PBEsol run on monoclinic Zn₄SnPbGe₂As₈ (C2, #5) finished: calculated energy band gap = 0.00 eV